According to r2SCAN, L21 ScNi2Al has a formation energy from the elements of -0.62 eV per atom.